According to RPBE//r2SCAN+rVV10, H2O adsorbed on a full inhibitor layer of trimethoxy(propyl)silane (bound by Si(nPr)(OMe)3 → SiC5H13O2* + CH2O* + ½ H2; 2.0 per nm²) on clean W(110) (1.48 nm² cell) (remark: r2SCAN+rVV10 missed its lab check on layers' densities and losses; the reference surface relaxed to a lower form) has a molecular adsorption energy (negative if bound) of 0.23 eV.

At the rev-vdW-DF2//r2SCAN+rVV10 level, tetrakis(dimethylamido)hafnium adsorbed on a full inhibitor layer of butanoic acid (bound by nPrCOOH + OH* → C4H7O2* + H2O; 3.4 per nm²), less one molecule per cell, on a-SiO2 (4.1 OH/nm²) (1.45 nm² cell) (remark: not checked against measurements; one patch of a glass that a learned potential made; the slab has a lower form) shows a molecular adsorption energy (negative if bound) of -0.82 eV.

According to optB88-vdW//r2SCAN+rVV10, (ethylcyclopentadienyl)(pyrrolyl)ruthenium adsorbed on a full inhibitor layer of acetylacetone (enol) (bound by Hacac + NH2* → C5H7O2* + NH3; 3.4 per nm²), less one molecule per cell, on NH2/NH-terminated amorphous Si3N4 (4.3 NH2/nm², 4.3 NH/nm²) (1.16 nm² cell) (remark: not checked against measurements; one patch of a glass that a learned potential made; the slab has a lower form) has a molecular adsorption energy (negative if bound) of -1.08 eV.

According to HSE06-D3(BJ)//r2SCAN+rVV10, MoCl5 adsorbed on a full inhibitor layer of ethanethiol (bound by EtSH + OH* → C2H5S* + H2O; 4.5 per nm²) on a-Al2O3 (7.2 OH/nm²) (1.11 nm² cell) (remark: not checked against measurements; one patch of a glass that a learned potential made; the slab has a lower form) has a molecular adsorption energy (negative if bound) of -1.31 eV.

According to r2SCAN+rVV10, methoxo(methyl)bis(methylcyclopentadienyl)hafnium adsorbed on a full inhibitor layer of butanal (bound by butanal → C4H7O* + ½ H2; 3.8 per nm²) on clean Ru(0001) (1.57 nm² cell) (remark: not checked against measurements) has a molecular adsorption energy (negative if bound) of -0.84 eV.

At the rev-vdW-DF2//r2SCAN+rVV10 level, bis(cyclopentadienyl)dimethylhafnium adsorbed on a full inhibitor layer of bis(dimethylamino)dimethylsilane (bound by SiMe2(NMe2)2 + H* → SiC4H12N* + C2H7N; 1.7 per nm²) on a-HfO2 (6.7 OH/nm²) (1.19 nm² cell) (remark: not checked against measurements; one patch of a glass that a learned potential made) shows a molecular adsorption energy (negative if bound) of -0.52 eV.